{"compound": "AuF3Sn", "space_group": "P3", "method": "r²SCAN+rVV10", "net moment [μB/atom]": 0.0}
{"compound": "CrPtRh2", "space_group": "P4/mmm", "system": "double counting: fixed, bands: r2scan, kelvin: 600", "method": "r²SCAN+DMFT at 600 K with a fixed double counting, paramagnetic", "paramagnet's gap by DMFT [eV]": 0.0, "paramagnet's largest lasting local moment along one axis by DMFT [μB]": 2.40, "largest instantaneous local moment along one axis by DMFT [μB]": 3.02}